Simulation summary

formula  space group  case  functional  remark  result
C2H4 adsorbate on the clean (100) surface of copper  -  coverage 0.99 per nm², intact  r2SCAN+rVV10  -  net Bader charge on the adsorbate -0.06 e; work function change on adsorption -0.49 eV
NiPr2⁺ (rearranged structure) + AlH⁻ ion-pair channel of electron collisions with AlH(NiPr2) in the gas phase  -  -  CCSD(T)//ωB97X-D3(BJ)  not checked against measurements  thermochemical threshold energy at 0 K 6.90 eV
Al8SbAs7  F-43m  interstitial Cu, an ordered alloy  DD-RSH-CAM  a lower state may be missing; this method missed its lab check  highest stable charge 1 e; lowest stable charge 0.00 e
bare ZrN(100) following oxygen adsorption, 4.8 × 10¹⁴ cm⁻² O added  -  0.84 nm² cell  RPBE//r2SCAN+rVV10  a rebuilt layer, which a real surface needn't reach  work function 3.55 eV; change in work function from the unmodified surface 1.42 eV
cristobalite-like GeSe2  I-42d  interstitial Ta, in the growth that favours it most, with chemical potentials relative to the elements of -1.97 eV for Ta  r2SCAN+rVV10 with HSE06 band edges  a lower state may be missing; not checked against measurements  formation energy with Fermi level in mid gap 3.42 eV
surface-fluorinated rutile-type SnO2(110) with an areal F density of 9.3 nm⁻²  -  reaction Sn(OCH3)3* + F* + CH3OH(g) → Sn(OCH3)4* + HF(g) at a top Sn atom (originally bonded to 5 O and 1 F), 1.29 nm² cell  rev-vdW-DF2//r2SCAN+rVV10  not checked against measurements; a state may be metastable; sensitive to the slab's thickness  reaction energy of the ligand's uptake 0.16 eV
SiH2I2* → SiHI2* + H* on Co/Si-terminated CoSi(100) with 1.3 iPr-amd per nm²  -  1.56 nm² cell, iPr-amd: N,N'-diisopropylacetamidinate  r2SCAN+rVV10//rev-vdW-DF2  the same calculation in rev-vdW-DF2 missed its lab check on clean surfaces' barriers; the slab's lower magnetic state isn't used; the clean surface's cell may differ in width; the clean surface's value is doubtful  energy of the transition state less that on the clean surface, both relative to the gas -0.16 eV
zincblende GaAs  -  Pt_Ga, charge -2, spin 1/2, about Cs symmetry, nucleus: As with 4 Ga at 2.45 to 2.48 Å, 6.26 Å from the atom with the most spin, mean of 2 alike  HSE06  -  quadrupole coupling eQVzz/h of ⁷⁵As -11.4 MHz; field-gradient asymmetry η 0.59; net spin on the atom (in its Voronoi cell) 0.022 electrons; net s spin on the atom (in its PAW sphere) 0.002 electrons; net p spin on the atom (in its PAW sphere) 0.011 electrons
diamond cubic Si  -  C_Si–Bi_Si complex, net spin 0 μB at charge +1 and 1 μB at charge 0  DD-r2SCAN  -  mass-weighted displacement ΔQ between the charge states (+1/0) 1.80 amu^½ Å; largest displacement of an atom between the charge states (+1/0) 0.29 Å
hexagonal BN  -  Si_B–O_N complex, at the measured lattice, charge -2  r²SCAN  -  Bader charge of N (one atom 1.8 Å from the defect's centre) -2.21 e; Bader charge of B (one atom 1.9 Å from the defect's centre, the lower in value of 2 sorts there) 1.04 e; Bader charge of B (one atom 1.9 Å from the defect's centre, the higher in value of 2 sorts there) 2.27 e; Bader charge of N (one atom 2.2 Å from the defect's centre) -2.24 e; Bader charge of N (one atom 2.5 Å from the defect's centre) -2.22 e; Bader charge of B (one atom 2.5 Å from the defect's centre) 2.21 e
amorphous In-Ga-Zn oxide (In:Ga:Zn = 1:3:2)  -  Zn atom (bonded to 4 O at 1.86 to 2.01 Å), defect-free, quenched sample 6  r2SCAN with semicore states  such values missed their lab check; a learned potential made the glass  quadrupole coupling C_Q of ⁶⁷Zn -23.6 MHz
amorphous indium zinc oxide with an atomic In:Zn ratio of 1:3  -  metal with a share of the trapped electrons at an O vacancy holding one H (charge -1; with two electrons trapped on metals)  r2SCAN ΔSCF  not checked against measurements; a learned potential made the glass; most sites may ionize in a larger cell; some sites aren't minima in HSE06; some sites include a lasting rearrangement of the glass; most sites are probably less stable than at charge +1  scatter (1σ) of the core-level In 3d binding-energy shift (over 21 sites where that is In) 0.20 eV; scatter (1σ) of the core-level Zn 2p binding-energy shift (over 25 sites where that is Zn) 0.22 eV
gas-phase proton-transfer reaction SiHCl3 + CH3CH2OH → SiCl3OCH2CH3 + H2  -  -  ωB97M-V//ωB97X-D3(BJ)  -  reaction enthalpy at 298 K -108.5 kJ/mol; Gibbs energy of reaction at 100 °C and 1 bar -90.9 kJ/mol; Gibbs energy of reaction at 200 °C and 1 bar -85.8 kJ/mol; Gibbs energy of reaction at 300 °C and 1 bar -80.9 kJ/mol; Gibbs energy of reaction at 400 °C and 1 bar -76.0 kJ/mol
H interstitial in amorphous In-Hf-Zn-O (In:Hf:Zn = 3:1:2)  -  -  DD-PBE0  a learned potential made the glass; not checked against measurements; some of its traps are shallow in r2SCAN, and may ionise in a larger cell  standard deviation over sites of the transition level (+1/-1) 0.21 eV; standard deviation over sites of the transition level (+1/-1, after any downhill hop at each charge) 0.19 eV
step in which adsorbed Ir(CH2CHCH2) and adsorbed O react to give adsorbed Ir(CH2CHCH) and adsorbed OH on Ir(100)  -  -  RPBE//rev-vdW-DF2  this method puts whole depositions too far uphill  reaction energy (each species adsorbed separately) -0.32 eV
hydroxylated monoclinic HfO2(-111), with 2.3 terminal OH and 2.3 bridging OH per nm²  -  reaction Ni(CO)4 → Ni(CO)3* + CO (neutral ligand's displacement), 1.31 nm² cell  rev-vdW-DF2//r2SCAN+rVV10  not checked against measurements  adsorption energy before reaction (negative if bound) -0.54 eV; reaction energy (from the separated reactants to the separated products) 0.49 eV; reaction energy (from the separated reactants to the separated products, at the best site found) 0.35 eV; reaction energy (from the separated reactants to the adsorbed products, before desorption) -0.02 eV; desorption energy of the gaseous product 0.51 eV
hydroxylated (101) face of α-cristobalite SiO2 with 4.9 OH nm⁻² present as single silanols  -  band of the C-H stretch of CH2 bonded to C and N (the higher in wavenumber of 2 such; one mode per cell) at the reacting site after the step O-H* + SiMe3(NEt2) → O-SiMe2(NEt2)* + CH4, 1.6 nm² cell  GGA-PBEsol  not checked against measurements; the product may have lower forms; rough, from few k-points  infrared intensity (per cell, summed over both in-plane directions) 11 km/mol
C  Fd-3m  B on C's site next to Mg on C's site, charge 0, spin 1/2, about Cs symmetry, nucleus: Mg with 11 C at 1.87 to 2.59 Å and 1 B at 1.88 Å, part of the defect, 1.92 Å from the atom with the most spin  PBEsol on HSE06 geometries  the isotropic part lacks core polarization  isotropic ²⁵Mg hyperfine coupling a 6.84 MHz; axial ²⁵Mg hyperfine coupling b (A∥ = a + 2b) -4.86 MHz
gas-phase reaction Hf(CH3O)(MeCp)2(CH3) + Si(O)(OSiH3)2 → Hf(OSi(OCH3)(OSiH3)2)(MeCp)2(CH3)  -  second reactant: a molecular model of a silanone, which is an Si=O; surface modeled: silica  PBE0-D3(BJ)//ωB97X-D3(BJ)  not checked against measurements  reaction enthalpy at 298 K -348.9 kJ/mol
amorphous InGaZnO4 with 6.9 OH per nm²  -  band of the wag of SiH2 bonded to N and O (mixed with the scissor of SiH2 bonded to N and O; one mode per cell) at the reacting site before the step O-SiH2(NEt2)* + H2O → O-SiH2(OH)* + HNEt2 (earlier: SiH2(NEt2)2 binds at O-H and loses NEt2 as HNEt2), 1.2 nm² cell  GGA-PBEsol  not checked against measurements; one small patch, and a learned potential made the glass; rough, from few k-points  infrared intensity (per cell, summed over both in-plane directions) 50 km/mol
a-InGaZnO (In:Ga:Zn = 4:1:1)  -  In atom (bonded to 6 O; 2.89 Å from the defect) at interstitial H (charge -1; as H on metal; nearest metals In at 1.9 Å, In at 2.0 Å, In at 2.7 Å, In at 2.9 Å and In at 3.5 Å)  r²SCAN  not checked against measurements; a learned potential made the glass; usually not the lowest form at this charge; without the cell's charged background, about 0.2 eV higher per unit of positive charge; with the core hole its sign may differ  initial-state In 1s binding-energy shift (relative to its element's mean in the defect-free film) -0.14 eV; initial-state In 1s binding-energy shift (relative to the same atom without the defect) 0.12 eV
gaseous AlBr  -  name: aluminium monobromide  binary-encounter-Bethe (BEB) theory on Hartree-Fock orbitals with an ωB97M-V threshold  this method missed its lab check  peak total electron-impact ionization cross section 7.84 Å²
hafnium zirconium oxide (HfZrO4)  Pc  H_i–C_O complex, on the O site with 1 Hf + 2 Zr neighbours at a mean 2.11 Å, net spin 0 μB at charge +1 and 1 μB at charge 0  DD-r2SCAN  a lower electronic state was found; one charge is never the lowest (negative U); such values missed their lab check  vertical photoionization energy (electron release from charge 0) 5.42 eV
six-coordinated surface site of GaF3(01-12)  -  ligand transfer F* + SiHCl(CH3)2 → Cl* + SiHF(CH3)2, which hands Cl to a top Ga atom (originally bonded to 6 F), 2.01 nm² cell  HSE06-D3(BJ)//r2SCAN+rVV10  r2SCAN+rVV10 missed its lab check on barriers; a lower path may exist; a more strongly bound state lies off this path  overall barrier (largest rise from any state to a later one, desorption included) 1.21 eV